{"compound": "chalcopyrite SnMgAs2", "space_group": "I-42d, No. 122", "method": "ensemble Monte Carlo (on r2SCAN's valleys corrected by HSE06)", "600 K electron v_avg from x = 0 to 50 nm under an applied field of 100 kV/cm [10⁷ cm/s]": 2.98, "electron v_d at 100 kV/cm, 600 K [10⁷ cm/s]": 0.34}